Calculations on PtAu2Sn3 (R-3c, No. 167) with r2SCAN yield a colour CIELAB (L*) of 89, a colour CIELAB (a*) of -4, a colour CIELAB (b*) of 7 and a colour CIELAB (C*) of 8.